DFT results

We ran vdW-DF on ordered Zr$_{0.5}$Ti$_{0.5}$N(110) surface in P4/mmm, No. 123 (film thickness 8.8 Å) and found that its WF is 2.09 eV.
We ran DFT (LDA) on the (0001) surface of CoNi3 in P63/mmc (6.0 Å film) and found that its WF is 5.32 eV.
When CoTi(110) surface in Pm-3m, No. 221 (film thickness 6.2 Å) is calculated with DFT (PBE) (remark: doubtful), the WF is 4.19 eV.
We ran DFT (PBE) on ordered In$_{0.5}$Al$_{0.5}$N(10-10) surface in R-3m, No. 166 (film thickness 4.5 Å) and found that its WF is 4.53 eV.
We ran DFT (LDA) on the (110) surface of Heusler MnCo2Si in Fm-3m (5.8 Å film) and found that its WF is 5.08 eV.
When a (001) slab of CTa (thickness: approx. 11 Å) is calculated with revPBE, the WF is 3.52 eV.
We ran DFT (PBEsol) on Al$_2$Ba$_3$Si$_2$(010) surface in Immm, No. 71 (film thickness 7.5 Å) and found that its WF is 3.15 eV.
When AgCo$_3$(100) surface in I4/mmm, No. 139 (film thickness 7.4 Å) is calculated with PW91, the WF is 4.19 eV.
We ran DFT (PBEsol) on InNi$_2$Sb(010) surface in Pmn2$_1$, No. 31 (film thickness 6.1 Å) and found that its WF is 4.13 eV.
When CuNi$_3$Sn$_2$(11-20) surface in P-6m2, No. 187 (film thickness 4.3 Å) is calculated with DFT (PBE), the WF is 4.39 eV.
We ran DFT (PBEsol) on AlMg(001) surface in Fd-3m, No. 227 (film thickness 6.4 Å) and found that its WF is 4.00 eV.
When a neutral bismuth antisite on the tellurium site (Bi$_{Te}$) (site 7 of 9) in a sheet of Bi$_5$SbTe$_9$ (30 atoms per supercell) is calculated with DFT (PBEsol) (remark: doubtful), the WF is 5.23 eV.
When the (11-20) surface of Bh CoPt in P-6m2 (8.0 Å film) is calculated with DFT (PBEsol), the WF is 5.10 eV.
We ran DFT (PBEsol) on PdPtSi$_2$(100) surface in Pmn2$_1$, No. 31 (film thickness 3.5 Å) and found that its WF is 4.91 eV.
We ran DFT (PBEsol) on the (100) surface of Zr3Ga2 in P4/mbm (3.6 Å film) and found that its WF is 3.88 eV.
When CoCrCu(010) surface in Imm2, No. 44 (film thickness 8.7 Å) is calculated with DFT (LDA) (remark: doubtful), the WF is 5.01 eV.